Simulation summary

Nb3Ir (space group Pm-3n) by DFT-PBEsol -> density of states within about 0.4 eV of the Fermi level 0.759 states/eV per atom
In₂GaAlO₆ (space group P-6m2, no. 187), v_O× defect (next to 3 Al), 30-atom cell, chemical potentials of the pure elements by SevenNet-l3i5 (machine-learned potential) -> formation energy 6.33 eV